Computed values

At the hybrid DFT (HSE06) level, near-interfacial V_In defect containing 2 added H atoms, a-HfO$_{2}$ on a-In$_{2}$O$_{3}$ (depth in a-In$_{2}$O$_{3}$ = 3.0 Å, relative to interface 1) (remark: one site in one model; the glass itself may hold the carrier; includes a wider rearrangement of the stack; this method missed its lab check) shows an ε(+5/+3) − E$_{VBM}$, a-In$_{2}$O$_{3}$ of 0.96 eV, an ε(+5/+1) − E$_{VBM}$, a-In$_{2}$O$_{3}$ of 0.90 eV, an ε(+3/+1) − E$_{VBM}$, a-In$_{2}$O$_{3}$ of 0.85 eV and an ε(+1/-1) − E$_{VBM}$, a-In$_{2}$O$_{3}$ of 1.95 eV.